DFT results

cristobalite-type GeO2 (P4_12_12), Ir incorporated on the Ge sublattice, 1-in-8 replacement by TPSS -> net spin magnetic moment per cell 3 μ_B, maximum atom-resolved spin moment 1.776 μ_B
double perovskite CaF6He2Zr, neutral Zr monovacancy, 40-site supercell by DFT-r2SCAN -> net spin magnetic moment per cell 4 μ_B
GaMnPd5 (P4/mmm) by DFT-r2SCAN -> net spin magnetic moment per cell 17.53 μ_B, maximum atom-resolved spin moment 4.284 μ_B
orthorhombic Cd2O4Sn, Ca incorporated on the Sn sublattice, 1-in-4 replacement by DFT-HSE06 (remark: doubtful) -> net spin magnetic moment per cell 0.499 μ_B, maximum atom-resolved spin moment 0.115 μ_B
As2Ga5N2P (Cm), neutral As monovacancy (site 2 of 2), 30-site supercell by DFT-r2SCAN (remark: doubtful: the moment doesn't fit the electron count, so bands are partly filled on this k-mesh) -> net spin magnetic moment per cell 0.812 μ_B, maximum atom-resolved spin moment 0.149 μ_B
GeInSbTe4, Ni incorporated on the In sublattice in a sheet, 1-in-4 replacement by DFT-PBEsol (remark: doubtful) -> net spin magnetic moment per cell 0.985 μ_B
Co6CuNi7 (P3m1), Ag incorporated on the Ni sublattice (site 6 of 7), x_Ag = 14.3% by DFT-r2SCAN (remark: doubtful) -> net spin magnetic moment per cell 14.82 μ_B
FeGeNa2S4 (I-4), neutral Ge monovacancy, 32-site supercell by DFT-PBEsol (remark: doubtful: the moment doesn't fit the electron count, so bands are partly filled on this k-mesh) -> net spin magnetic moment per cell 18.17 μ_B, maximum atom-resolved spin moment 3.126 μ_B
B3 OZn, Co incorporated on the Zn sublattice, 1-in-16 replacement by DFT-PBEsol -> net spin magnetic moment per cell 3.074 μ_B, maximum atom-resolved spin moment 2.489 μ_B
Sr3Bi2 (P-3m1), Sn substituting for Bi, 1 in 12 by DFT-HSE06 -> net spin magnetic moment per cell 1 μ_B, maximum atom-resolved spin moment 0.333 μ_B
LiS2Y (I4_1/amd), neutral antisite Y on the Li sublattice, 32-site supercell by DFT-r2SCAN (remark: doubtful: the moment doesn't fit the electron count, so bands are partly filled on this k-mesh) -> net spin magnetic moment per cell 1.037 μ_B, maximum atom-resolved spin moment 0.111 μ_B
Al6GaSb7 (R3m), neutral Sb monovacancy (site 2 of 7), 42-site supercell by DFT-PBEsol (remark: doubtful) -> net spin magnetic moment per cell 0.203 μ_B, maximum atom-resolved spin moment 0.025 μ_B
Cl6Cs2KRh (Fm-3m), Ba incorporated on the K sublattice, 1-in-4 replacement by TASK -> net spin magnetic moment per cell 1 μ_B, maximum atom-resolved spin moment 0.262 μ_B
Mg2Si (Fm-3m), neutral Mg-on-Si antisite, 48-atom cell by DFT-PBEsol (remark: doubtful: the moment doesn't fit the electron count, so bands are partly filled on this k-mesh) -> net spin magnetic moment per cell 1.024 μ_B, maximum atom-resolved spin moment 0.038 μ_B
Ge2MnNaO6 (C2/c), N incorporated on the O sublattice (4-fold site), x_N = 8.33% by BLYP -> net spin magnetic moment per cell 7 μ_B, maximum atom-resolved spin moment 3.569 μ_B
CrGa3 (P42/mnm), neutral Ga-on-Cr antisite, 32-atom cell by DFT-r2SCAN (remark: doubtful) -> net spin magnetic moment per cell 0.153 μ_B, maximum atom-resolved spin moment 0.023 μ_B